Calculated properties

[optB88-vdW] monoclinic YLu₂F₃Br₆ (space group C2/m), uniaxially strained by +1% along [001], zero transverse strain: energy relative to the unstrained cell = 0.499 meV/atom, uniaxial stress, positive in tension = 0.578 GPa
[r²SCAN] tetragonal HfTa₂WO₁₀ (space group P4mm), +3.6% [110]/[001] shear strain: energy relative to the unstrained cell = 1.092 meV/atom, shear stress = 0.774 GPa
[MS2] trigonal PbCdSnS₃ (space group P3m1), (0001) biaxial strain, ε = +0.75%: energy relative to the unstrained cell = 0.670 meV/atom, mean in-plane stress, positive in tension = 0.697 GPa
[GGA-PBEsol] BSi2As (space group I-42d), +0.75% biaxial strain in the (001) plane: energy relative to the unstrained cell = 1.118 meV/atom, mean in-plane stress, positive in tension = 1.594 GPa
[PBEsol+D3(BJ)] monoclinic TeSe₂ (space group C2/m), -4.5% equibiaxial strain in (100), other strain components zero: energy relative to the unstrained cell = 35.90 meV/atom, mean in-plane stress, positive in tension = -4.569 GPa
[r²SCAN] Mg2Cd4S3Se3 (space group P3m1), -1% biaxial strain in the (0001) plane: energy relative to the unstrained cell = 1.449 meV/atom, mean in-plane stress, positive in tension = -0.896 GPa
[MACE-MPA-0 (machine-learned potential)] gamma-Si₃N₄ (space group Fd3̄m), (111) biaxial strain, ε = +1%: energy relative to the unstrained cell = 4.538 meV/atom, mean in-plane stress, positive in tension = 8.406 GPa
[r²SCAN] tetragonal Li₂GeMoN₄ (space group I4̄), +2% equibiaxial strain in (001), other strain components zero: energy relative to the unstrained cell = 5.047 meV/atom, mean in-plane stress, positive in tension = 3.261 GPa
[r²SCAN+rVV10] tetragonal ordered Sn₀.₅Ge₀.₅O (space group P4/nmm), uniaxial [100] strain of -1%: energy relative to the unstrained cell = 0.064 meV/atom, uniaxial stress, positive in tension = -0.133 GPa
[GGA-PBEsol] rhombohedral B₂NP (space group R3m), (101̄0) biaxial strain, ε = +4.5%: energy relative to the unstrained cell = 56.37 meV/atom, mean in-plane stress, positive in tension = 21.39 GPa
[r²SCAN-L] pyrite-type GeN₂ (space group Pa3̄), (001) biaxial strain, ε = +1%: energy relative to the unstrained cell = 2.363 meV/atom, mean in-plane stress, positive in tension = 5.261 GPa
[GGA-PBEsol] triclinic MgGaAlSeSTe₂ (space group P1), +1.5% equibiaxial strain in (010), other strain components zero: energy relative to the unstrained cell = 3.249 meV/atom, mean in-plane stress, positive in tension = 1.223 GPa
[r²SCAN] HfSiC2 (space group Pmc21), -3.6% biaxial strain in the (001) plane: energy relative to the unstrained cell = 32.22 meV/atom, mean in-plane stress, positive in tension = -10.76 GPa
[MACE-MPA-0 (machine-learned potential)] monoclinic In₂CuGa₃O₆ (space group C2/m), (001) biaxial strain, ε = -1.5%: energy relative to the unstrained cell = 5.446 meV/atom, mean in-plane stress, positive in tension = -4.718 GPa
[PET-MAD-S 1.6 (machine-learned potential)] tetragonal Bi₂O₂Se (space group I4/mmm), +3% [001]/[110] shear strain: energy relative to the unstrained cell = 0.723 meV/atom, shear stress = 0.423 GPa
[PET-OMat-S+D3(BJ) (machine-learned potential)] trigonal In₂GaN₃ (space group P3̄m1), (0001) biaxial strain, ε = +2%: energy relative to the unstrained cell = 11.71 meV/atom, mean in-plane stress, positive in tension = 7.719 GPa
[GGA-PBEsol] tetragonal YbNi₂Si₂ (space group I4/mmm), (100) biaxial strain, ε = +1.5%: energy relative to the unstrained cell = 4.419 meV/atom, mean in-plane stress, positive in tension = 3.262 GPa
[GGA-PBEsol] tetragonal Ga₃P₂Sb (space group I4̄m2), (001) biaxial strain, ε = +0.8%: energy relative to the unstrained cell = 0.938 meV/atom, mean in-plane stress, positive in tension = 0.912 GPa
[PET-OMAD-S+D3(BJ) (machine-learned potential)] tetragonal Cu₂GaBS₄ (space group I4̄), uniaxial [100] strain of +4.5%: energy relative to the unstrained cell = 8.022 meV/atom, uniaxial stress, positive in tension = 3.890 GPa
[MACE-MPA-0 (machine-learned potential)] monoclinic Rb₂TlInO₄ (space group P2/m), +2% equibiaxial strain in (010), other strain components zero: energy relative to the unstrained cell = 6.269 meV/atom, mean in-plane stress, positive in tension = 2.831 GPa
[CHGNet 0.3.0 (machine-learned potential)] tetragonal AlAsO₄ (space group I4̄), +3% equibiaxial strain in (001), other strain components zero: energy relative to the unstrained cell = 4.258 meV/atom, mean in-plane stress, positive in tension = 1.126 GPa
[MACE-MPA-0 (machine-learned potential)] tetragonal TaNbCo₆Al₄ (space group I4/mmm), (001) biaxial strain, ε = -1.5%: energy relative to the unstrained cell = 4.949 meV/atom, mean in-plane stress, positive in tension = -4.259 GPa
[r²SCAN] NaCl-type MgSe, uniaxial [111] strain of -1%: energy relative to the unstrained cell = 0.767 meV/atom, uniaxial stress, positive in tension = -1.184 GPa
[r²SCAN] 2H delafossite AgAlO₂, +2.25% [112̄0]/[0001] shear strain: energy relative to the unstrained cell = 0.339 meV/atom, shear stress = 0.409 GPa